First-principles data

Within r2SCAN meta-GGA, CuAgGa4(0 0 1) surface in No. 123 (a half layer of Ag termination above 2 Ga) is found to have a mean tensile surface stress (τ_11 + τ_22)/2 of -0.7 N/m.
Within r2SCAN+rVV10, Bi3O2S3(0 0 1) surface in No. 139 (S termination above Bi) is found to have a mean tensile surface stress (τ_11 + τ_22)/2 of 0.3 N/m.
The (110) surface of A15 V3Ge in Pm-3n (ending in half a plane of Ge over V) was studied in r2SCAN meta-GGA, where its mean tensile surface stress (τ_11 + τ_22)/2 equals 2.0 N/m.
Within r2SCAN meta-GGA, Mg2ZnIn(1 0 0) surface in No. 123 (a half layer of ZnIn termination above 2 Mg) is found to have a mean tensile surface stress (τ_11 + τ_22)/2 of 1.2 N/m.
CaPd2F11(1 0 0) surface in No. 140 (F termination above 2 F and Pd) was studied in r2SCAN meta-GGA (remark: The work function lies outside the usual range, so it may be wrong), where its mean tensile surface stress (τ_11 + τ_22)/2 equals 0.3 N/m.
Within r2SCAN meta-GGA, WSb2O6(0 0 1) surface in No. 2 (4 O termination above 4 Sb) is found to have a mean tensile surface stress (τ_11 + τ_22)/2 of -0.1 N/m.
Within r2SCAN meta-GGA, LiReO4(0 0 1) surface in No. 2 (3 O termination above Li) is found to have a mean tensile surface stress (τ_11 + τ_22)/2 of 0.1 N/m.
Within r2SCAN+rVV10, SrSbSe2F(1 0 0) surface in No. 129 (SrSbSe2F termination above SrSbSe2F) is found to have a mean tensile surface stress (τ_11 + τ_22)/2 of 0.6 N/m.
Heusler Co2TiAl(1 0 0) surface (a half layer of Co termination above TiAl) was studied in r2SCAN meta-GGA, where its mean tensile surface stress (τ_11 + τ_22)/2 equals 2.9 N/m.
TlSnPS4(1 0 0) surface in No. 33 (2 S termination above P) was studied in r2SCAN+rVV10, where its mean tensile surface stress (τ_11 + τ_22)/2 equals 0.3 N/m.
Within r2SCAN meta-GGA, B2 OsAl(1 0 0) surface (a half layer of Al termination above Os) is found to have a mean tensile surface stress (τ_11 + τ_22)/2 of 2.9 N/m.
Within r2SCAN meta-GGA, SnNb2O6(1 1 0) surface in No. 15 (O termination above Sn, a half layer of O, Nb, 2 O and O) is found to have a mean tensile surface stress (τ_11 + τ_22)/2 of 0.7 N/m.